DFT results

r2SCAN meta-GGA predicts that Si on Ga's site next to interstitial O in β-Ga2O3 (C2/m) (charge -1, on the Ga site with 4 O at 1.84 to 1.87 Å, atom: Ga with 5 O at 1.87 to 1.99 Å, 1.9 Å from the defect) has a ground-state q_Bader(Ga) of 1.95 e and a defect-induced change in the Bader charge on gallium of 0.04 e. r2SCAN meta-GGA gives the F_i–H_i pair in GaN (net charge 0 e) a net Bader charge of one gallium atom located 3.1 Å from the centre of the defect of 1.62 e, a net Bader charge of one gallium atom located 3.4 Å from the centre of the defect of 1.61 e, a net Bader charge of one nitrogen atom located 3.6 Å from the centre of the defect of -1.61 e, a net Bader charge of one nitrogen atom located 4.4 Å from the centre of the defect of -1.64 e and a net Bader charge of one gallium atom located 4.5 Å from the centre of the defect of 1.60 e. r2SCAN on r2SCAN+rVV10 geometries gives a Ga atom (in C4H10Ga; bonded to 2 C, and to 3 Co of the surface) of reacted GaEt3 (split into C4H10Ga (on Co) and C2H5 (on Co)) on adsorbate-free Co(0001) (surface coverage 1.19 nm⁻²) (remark: other products may be lower) a Bader atomic charge q(Ga) in the electronic ground state of 0.79 e, a Bader charge on Ga in the core-hole state, including the charge of the hole of 0.71 e and a ΔN_Bader of the adsorbate (core-hole state minus ground state, overestimates charge transfer) of 1.00. r2SCAN on r2SCAN+rVV10 geometries predicts that a Ga atom (in Cl3Ga; bonded to 3 Cl, and to Si of the surface) of reacted GaCl3 (inserted into a surface Si-Si bond) on hydrogen-passivated Si(100)-2×1 surface with a single H on every dimer atom (surface coverage 0.85 nm⁻²) (remark: other products may be lower) has a Bader atomic charge q(Ga) in the electronic ground state of 1.09 e, a Bader charge on Ga in the core-hole state, including the charge of the hole of 1.07 e and a ΔN_Bader of the adsorbate (core-hole state minus ground state, overestimates charge transfer) of 0.67. r2SCAN on r2SCAN+rVV10 geometries gives a surface Ga atom (bonded to 3 O, and to Cl of the adsorbate; 1.1 Å below the adsorbate-free surface's top heavy atom) beside reacted Si2Cl6 (split into Cl5Si2 (on O and Zn) and Cl (on Ga)) on bare amorphous InGaZnO4 (coverage 0.86 per nm²) (remark: one small patch, and a learned potential made the glass; other products may be lower) a Bader atomic charge q(Ga) in the electronic ground state of 1.83 e and a Bader charge on Ga in the core-hole state, including the charge of the hole of 2.20 e. r2SCAN meta-GGA gives N on As's site next to interstitial H in zinc-blende GaAs (F-43m) (charge +1) a ⟨q_Bader⟩ over 3 Ga atoms at 2.2 Å from the defect centre of 0.87 e, a net Bader charge of one gallium atom located 3.0 Å from the centre of the defect of 0.59 e, a ⟨q_Bader⟩ over 4 As atoms at 3.9 Å from the defect centre of -0.67 e, a ⟨q_Bader⟩ over 3 As atoms at 4.0 Å from the defect centre of -0.66 e, a ⟨q_Bader⟩ over 3 As atoms at 4.1 Å from the defect centre of -0.67 e and a net Bader charge of one gallium atom located 4.7 Å from the centre of the defect of 0.67 e.